Simulation summary

r2SCAN+rVV10 predicts that Cs2AgGdCl6 (Fm-3m) has a highest NQR line (Cl) of 5.08 MHz.
r2SCAN+rVV10 predicts that LiAcOI2 (P4/nmm) has a highest NQR line (O) of 0.084 MHz.
r²SCAN predicts that Ba2SrSbO6 (Fm-3m) has a highest NQR line (O) of 0.512 MHz.
r²SCAN predicts that LiSrRhH6 (F-43m) has a highest NQR line (H) of 0.057 MHz.